First-principles data

| Crystal | Symmetry | Case | Functional | Remark | Result |
|---|---|---|---|---|---|
| Cu3Ni2Ru2 | R3m, rhombohedral | (11-20) facet, 3.9 Å thick film | HISS | - | DOS near E_F (about ±0.2 eV) 0.264 states/eV per atom; spin polarisation in the vicinity of the Fermi level -11.19 % |
| Al3Cu | R-3m, rhombohedral | (11-20) facet, 4.2 Å thick film | DFT-r2SCAN | - | DOS near E_F (about ±0.2 eV) 0.396 states/eV per atom |
| Cu6Ag | Immm, orthorhombic | - | HISS | - | DOS near E_F (about ±0.2 eV) 0.233 states/eV per atom |
| MgY4Te5 | I4/m | - | HISS | - | DOS near E_F (about ±0.2 eV) 0.474 states/eV per atom |
| SnVO2 | R-3m, rhombohedral | (11-20) facet, 4.6 Å thick film | DFT-HSE06 | - | DOS near E_F (about ±0.2 eV) 0.151 states/eV per atom; spin polarisation in the vicinity of the Fermi level 57.63 %; maximum local spin moment 1.699 μ_B |
| Al4Mo | I4/m, tetragonal | (110) facet, 9.3 Å thick film | DFT-HSE06 | - | DOS near E_F (about ±0.2 eV) 0.446 states/eV per atom |
| ReMoS3Te | Pm, monoclinic | atomically thin sheet, 2 ML | rVV10 | doubtful: the cells may differ in a second way, such as a distortion that only some of them made, so their differences needn't come from the stated change | DOS near E_F (about ±0.2 eV) 0.653 states/eV per atom |
| BiZnFr | P-6m2, hexagonal | - | optPBE-vdW | - | DOS near E_F (about ±0.2 eV) 0.074 states/eV per atom |
| Co2Cu5 | C2/m | (100) surface, 8.2 Å film | r²SCAN+rVV10 | - | DOS near E_F (about ±0.2 eV) 0.536 states/eV per atom; spin polarisation in the vicinity of the Fermi level -45.55 %; maximum local spin moment 2.001 μ_B |
| Sc5RhGa4 | P4/mmm | (110) surface, 4.7 Å film | r²SCAN+SOC | doubtful | DOS near E_F (about ±0.2 eV) 0.986 states/eV per atom |
| Ni6Sc2B | Fm-3m, cubic | (111) facet, 13.0 Å thick film | DFT-PBEsol | - | DOS near E_F (about ±0.2 eV) 0.430 states/eV per atom |
| NiSbTe | P213 | (001) surface, 9.4 Å film | N12 | - | DOS near E_F (about ±0.2 eV) 0.476 states/eV per atom |